[SevenNet-0+D3(BJ) (machine-learned potential)] Tl2Ga2Se3Te (space group P3m1): incompressibility = 26 GPa
[PET-MAD-S 1.6+D3(BJ) (machine-learned potential)] AlB5N5P (space group Cm): incompressibility = 79 GPa
[Stillinger-Weber (force field)] Cd4Hg2SSe5 (space group P3m1): incompressibility = 55 GPa
[SevenNet-l3i5 (machine-learned potential)] Na3Co3GeO8 (space group P2/m): incompressibility = 110 GPa
[EAM (force field)] NiCoAl (space group F-43m): incompressibility = 118 GPa
[GGA-PBEsol] Yb3SnO (space group Pm-3m): incompressibility = 71 GPa
[GGA-PBEsol] RhAl3 (space group Pm-3m): incompressibility = 146 GPa
[PET-MAD-S 1.6 (machine-learned potential)] Cd2Bi2O7 (space group C2/m): incompressibility = 66 GPa
[SevenNet-0 (machine-learned potential)] K2PtCl6-type rubidium hexachlorotitanate: incompressibility = 10 GPa
[PET-MAD-S 1.6 (machine-learned potential)] InGaNAs (space group P3m1): incompressibility = 78 GPa
[PET-OMAD-S (machine-learned potential)] InAlS3 (space group R-3): incompressibility = 88 GPa
[GFN1-xTB (tight binding)] NbW3S4Se4 (space group P3m1): incompressibility = 57 GPa
[PET-OMat-S (machine-learned potential)] TaTiAl2 (space group I4/mmm): incompressibility = 137 GPa
[EAM (force field)] NiAgCu2 (space group R-3m): incompressibility = 115 GPa
[GFN1-xTB (tight binding)] SnSi5C6 (space group C2): incompressibility = 195 GPa
[Stillinger-Weber (force field)] Zn5HgSe5Te (space group P3m1): incompressibility = 70 GPa